{"compound": "tetragonal Ag1 Ir1 Ru6", "space_group": "P4/mmm, no. 123", "system": "neutral O_i center, 32-atom host supercell", "method": "r2SCAN+D3(BJ)-ATM", "density of states within about 0.4 eV of the Fermi energy [states/eV per atom]": 1.048}
{"compound": "Cr4SnSe8", "space_group": "F-43m", "system": "neutral Cr vacancy, 26-atom cell", "method": "HSE06", "density of states within about 0.4 eV of the Fermi energy [states/eV per atom]": 0.107, "spin polarization around the Fermi energy [%]": 71.54, "M_tot per cell [Bohr magnetons]": 17.93, "largest local spin magnetic moment μ_spin [Bohr magnetons]": 3.104}
{"compound": "hexagonal Ag2 Al3 La1", "space_group": "P6/mmm, no. 191", "system": "Zr_La center, 1 in every 9 substituted", "method": "HSE06", "density of states within about 0.4 eV of the Fermi energy [states/eV per atom]": 0.239}
{"compound": "trigonal Al1 C2 Ta2 Zr3", "space_group": "P3m1, no. 156", "method": "r2SCAN", "density of states within about 0.4 eV of the Fermi energy [states/eV per atom]": 0.594}
{"compound": "monoclinic C1 N4 Nb1 Zr4", "space_group": "Cm, no. 8", "system": "neutral V_Zr center (site 1 of 4), 30-atom host supercell", "method": "r2SCAN", "density of states within about 0.4 eV of the Fermi energy [states/eV per atom]": 0.254}
{"compound": "cubic Ru1 V15", "space_group": "Pm-3m, no. 221", "system": "Fe_V center (site 4 of 4), 1 in every 30 substituted", "method": "PBEsol", "density of states within about 0.4 eV of the Fermi energy [states/eV per atom]": 1.334}
{"compound": "hexagonal Ag3 Ba5", "space_group": "P63/mcm, no. 193", "method": "r2SCAN", "density of states within about 0.4 eV of the Fermi energy [states/eV per atom]": 0.976}
{"compound": "rhombohedral Al8 Mg1 Sr3", "space_group": "R3m, no. 160", "method": "r2SCAN+D3(BJ)+SOC", "density of states within about 0.4 eV of the Fermi energy [states/eV per atom]": 0.505}
{"compound": "Hf4Ti3CN6", "space_group": "R3m", "system": "Mo substituting for Hf (site 4 of 4), 8.33% Mo", "method": "HSE06", "density of states within about 0.4 eV of the Fermi energy [states/eV per atom]": 0.257}
{"compound": "monoclinic Ge4 Ni1 Pd3", "space_group": "Pm, no. 6", "system": "neutral Pd_Ni center, 32-atom host supercell", "method": "HSEsol", "density of states within about 0.4 eV of the Fermi energy [states/eV per atom]": 0.232}
{"compound": "trigonal Hf3 S5 Te1", "space_group": "P3m1, no. 156", "system": "As_S center (site 3 of 5), 1 in every 20 substituted", "method": "GAM", "density of states within about 0.4 eV of the Fermi energy [states/eV per atom]": 0.200}
{"compound": "triclinic Al3 Pd7", "space_group": "P-1, no. 2", "system": "In_Al center (10-fold site), 1 in every 9 substituted", "method": "PBEsol", "density of states within about 0.4 eV of the Fermi energy [states/eV per atom]": 0.323}
{"compound": "WAl5", "space_group": "P6322", "system": "Zn substituting for Al (site 1 of 3), 1 in 40", "method": "SG4", "density of states within about 0.4 eV of the Fermi energy [states/eV per atom]": 0.184}
{"compound": "tetragonal Sb5 Sc8 Sn1", "space_group": "I-4, no. 82", "system": "neutral N_i center, 28-atom host supercell", "method": "r2SCAN", "density of states within about 0.4 eV of the Fermi energy [states/eV per atom]": 0.806}
{"compound": "Ru3Co7Cu4", "space_group": "P3m1", "method": "OFR2", "density of states within about 0.4 eV of the Fermi energy [states/eV per atom]": 0.897, "spin polarization around the Fermi energy [%]": -33.04, "largest local spin magnetic moment μ_spin [Bohr magnetons]": 1.717}
{"compound": "hexagonal titanium monoselenide (TiSe)", "space_group": "P-6m2, no. 187", "system": "I_Se center, 1 in every 18 substituted", "method": "HSE06", "density of states within about 0.4 eV of the Fermi energy [states/eV per atom]": 0.236}